With AM05, we obtain for MgZn$_{3}$S$_{2}$SeTe [Pm] (remark: doubtful: it includes the strain energy of another functional's geometry) an energy of mixing from Zn4S2SeTe and Mg4S2SeTe in the Pm structure of 41.13 meV/atom.
With DFT-HSE06, we obtain for Mg$_{3}$ZnS$_{2}$SeTe [Pm] (remark: doubtful: it includes the strain energy of another functional's geometry) an energy of mixing from Zn4S2SeTe and Mg4S2SeTe in the Pm structure of -20.10 meV/atom.